DFT results

[BEEF-vdW] KHS (potassium bisulfide) [P2₁/m]: calculated smallest direct gap = 3.385 eV
[DFT (LDA)] GaMgPd [P6̄m2]: formation energy = -0.59 eV per atom